## SrB2C in R-3m
a learned potential, on a structure that the potential relaxed and DFT didn't results
volume after relaxation with a machine-learning interatomic potential instead of DFT: 13.00 Å³ per atom
MLIP formation energy (MLIP-relaxed structure, no DFT relaxation): -0.165 eV atom⁻¹
ΔE_MLIP vs. competing phases (MLIP-relaxed, not DFT-relaxed): 219 meV atom⁻¹